{"compound": "Hg3SnH4", "space_group": "P-1", "method": "r²SCAN", "width of the hyperbolic frequency range [eV]": 0.00, "mean interband ε″ (800–2500 nm)": 28}
{"compound": "trigonal NpLiCsBr6", "space_group": "P-31c", "method": "r2SCAN+rVV10", "hole eff. mass (ab plane) [mₑ]": 31}
{"compound": "tetragonal RuMnBaAs2", "space_group": "I-4m2", "method": "r²SCAN", "plasma frequency [eV]": 3.45, "Fermi-surface rms average of vF [×10⁵ m/s]": 4.47, "electrical resistivity times electron MFP [×10⁻¹⁶ Ω m²]": 19.0, "lowest Drude plasma frequency [eV]": 2.56, "max. plasma freq. [eV]": 3.81, "ρλ product along the best axis [×10⁻¹⁶ Ω m²]": 15.4}
{"compound": "AgBSe2", "space_group": "Cc", "method": "r²SCAN", "average electron effective mass [mₑ]": 0.75}